First-principles data

formula  symmetry  system  functional  E_surf [J/m^2]
Hf2PtAu  P21/m  (001) surface, 12.6 Å film  DFT-PBEsol  1.8